DFT results

With r2SCAN+rVV10, we obtain for ZrRhSb in F-43m a total magnetic moment per atom of 0.0 μB/atom. Calculations on KYHgTe3 in Cmcm with hybrid DFT (HSE06) yield a calculated E_gap of 1.6 eV. Calculations on Ni3GeSb in P-6m2, No. 187 with DFT (r2SCAN) yield a solar absorptance of a flat surface of 46 %, a plasmonic figure of merit −ε′/ε″ at 532 nm of 0.00, a reflectance (532 nm) of 41 %, a visible light transmission (VLT) at 10 nm film thickness of 37 % and a polarization-dependent reflectance difference (532 nm) of 1 points. With DFT (r2SCAN), we obtain for Cu2Te in P6/mmm, No. 191 a volume of 23 Å3/atom.